## 3R-molybdenum disulphide in R3m, #160, two-dimensional structure, thickness of 2 layers
DFT (LDA) results
calculated Eg^dir: 1.697 eV